Computed values

Task: estimate the r2SCAN ΔSCF on r2SCAN+rVV10 geometries result for a Si atom (in C2H7OSi; bonded to O and 2 C, and to O of the surface) of the adsorbed product of the step O-SiMe2(NMe2)* + H2O → O-SiMe2(OH)* + HNMe2 (earlier: SiMe2(NMe2)2 binds at O-H and loses NMe2 as HNMe2) on hydroxylated m-HfO$_{2}$($\bar{1}$11) with terminal and bridging OH coverages of 2.3 and 2.3 nm⁻² (coverage 0.76 per nm²) (remark: its lab check passed, but had no case like this; the product may have lower forms).
Answer: Si 2p3/2 XPS peak position on a binding-energy scale zeroed at the adsorbate-free surface's vacuum level and calibrated with one measured line 106.61 eV

Task: estimate the r2SCAN+rVV10//rev-vdW-DF2 result for the reaction Ni(iPr-amd)2* → Ni(iPr-amd)* + iPr-amd* on Al/Ni-terminated NiAl(110) precovered with 0.6 iPr-amd per nm² (1.64 nm² cell, iPr-amd: N,N'-diisopropylacetamidinate) (remark: the same calculation in rev-vdW-DF2 missed its lab check on clean surfaces' barriers; the barrier may be far too high, as the top wasn't joined to the reactant; no saddle, as the path falls straight to the products; the top lies below the separated reactants or products).
Answer: top of the proposed energy profile, referenced to the adsorbed reactant -0.06 eV

Task: estimate the r2SCAN+rVV10//rev-vdW-DF2 result for the reaction 1/2 Ru(s) + RuOF4(g) → 1/2 RuO2(s) + RuF4(g) (remark: this method missed its lab check, putting depositions too far uphill).
Answer: reaction energy without zero-point or thermal corrections -0.68 eV, thermodynamic driving force as ΔG of reaction at 200 °C, each gas at 1 bar -0.78 eV, thermodynamic driving force as ΔG of reaction at 300 °C, each gas at 1 bar -0.80 eV and thermodynamic driving force as ΔG of reaction at 400 °C, each gas at 1 bar -0.82 eV

Task: estimate the scalar-relativistic LDA result for the beryllium–tungsten neutral-atom pair in isolation (lowest electronic state found, relative to the separate atoms) (remark: not checked against measurements).
Answer: energy relative to the separated atoms at R = 0.45 Å 645.6 eV, energy relative to the separated atoms at R = 0.5 Å 470.2 eV and energy relative to the separated atoms at R = 0.6 Å 263.8 eV

Task: estimate the ωB97M-V/SMD//B3LYP-D4 result for the reaction of HF with Ge(OH)$_{2}$F–OGe(OH)$_{3}$ (model compound for GeO$_{2}$) that cleaves the Ge–O linkage in aqueous solution (3 further explicit waters, etchant at 1 mol/L, associative path) (remark: this method missed its lab check).
Answer: electronic energy change on forming the reactant complex from the isolated reactants -54.9 kJ/mol, E$_{elec}$ rel. to isolated reactants (TS1, Ge-F formation/H transfer) -48.1 kJ/mol, electronic energy of the first intermediate (adduct) relative to the separated reactants -81.1 kJ/mol, electronic energy of the second saddle point (H transfer) relative to the separated-reactant asymptote -68.9 kJ/mol, electronic energy change on forming the second intermediate (an adduct) from the isolated reactants -74.8 kJ/mol and electronic energy at the third saddle point (forming Ge···O bond) with the separated reactants taken as zero -56.8 kJ/mol

Task: estimate the r2SCAN+rVV10 result for an O atom (bonded to H and O, and to Si of the surface) of intact adsorbed H2O2 on bare (010) surface of NiSi (space group Pnma, b < a and b < c) (coverage 0.89 per nm²) (remark: the thin slab distorts; the surface is metastable, as it has a lower form; at best metastable, as a reacted form is lower).
Answer: O–H bond length 1.02 angstrom, bond distance R(O–O) 1.47 angstrom, adsorbate–substrate bond distance d(O–Si) 1.88 angstrom and height above the topmost non-hydrogen atom of the adsorbate-free surface 1.6 angstrom

Q: What does ωB97M-V//r2SCAN+rVV10 give for the reaction C2H2(g) → C2H2* (addition to dangling bonds; one C atom bonds to each site) at two neighbouring rebonded atoms at a step's foot (bare Si and bare Si) on otherwise hydrogen-terminated Si(001) 2x1 surface with rebonded SB-type steps (4.73 nm² cell) (remark: not checked against measurements; one of the step's bonds has already formed)?
A: The reactant adsorption energy (negative if bound) is -0.87 eV.

Task: estimate the HSE06 (relaxed in HSE06) result for chlorine substituting for oxygen in amorphous indium zinc oxide with In:Zn = 2:1 (at an O site originally bonded to Zn at 1.87 Å, In at 2.04 Å, Zn at 2.05 Å) (remark: a learned potential made the glass; not checked against measurements; one site in one model).
Answer: (−1/+1) charge transition level below the CBM -0.59 eV